ordered InP0.8Sb0.2 (space group Cm, no. 8) by RS-DDH => calculated E_gap 0.5 eV
BaPtCu (space group P-6m2), on the lattice of BaPtZn by HSEsol+SOC => calculated E_gap 0.0 eV
Mo5Al (space group Cmmm), on the lattice of Ta5Al by r2SCAN-L => calculated E_gap 0.0 eV
BN (space group Fmm2), +5.4% shear strain between [001] and [010] by HSE => calculated E_gap 4.7 eV; vs lab value: unstrained BN (hexagonal, P63/mmc): band gap = 6.4 eV (approximate)
HfScB4 (space group P6/mmm, no. 191) by HSE => calculated E_gap 0.0 eV
magnesium metastannate (MgSnO3) (space group P21/m, no. 11), -2.4% [010] uniaxial strain by BEEF-vdW => calculated E_gap 2.4 eV; vs lab value: MgSnO3 (phase not stated): optical gap = 3.38 eV (film, direct allowed, spray-deposited from 1:1 Mg:Sn solution, annealed at 500 C, Tauc plot)
magnesium boron nitride (Mg3BN3) (space group P4/mmm, no. 123), -1% (001) biaxial strain by HSE => calculated E_gap 1.4 eV
BiP3S6 (space group P21/m) by MS1 => calculated E_gap 0.7 eV
HfZrRh2As2 (space group R3m) by HSEsol => calculated E_gap 1.5 eV
Sr2ScSbO6 (space group C2/m, no. 12) by r²SCAN => calculated E_gap 4.4 eV
Cs2Pb2I2Cl3Br (space group Amm2, no. 38), +3.6% shear, axes [100] and [001] by GGA-PBEsol => calculated E_gap 1.6 eV
Zr7Mo (space group P4/mmm), on the lattice of Ta7Mo by GGA-PBEsol => calculated E_gap 0.0 eV